DFT results

We ran GGA-PBEsol on monoclinic Tl2HgF8 (Cm) and found that its formation energy from the elements is -1.66 eV atom⁻¹.
When monoclinic BC8N (Pm) is calculated with r2SCAN+rVV10, the calculated density is 2.30 g/cc, the E_compound − E_competing phases is 21 meV/atom, the E_coh is 7.54 eV atom⁻¹ and the total DOS at the Fermi energy is 0.02 per eV per atom.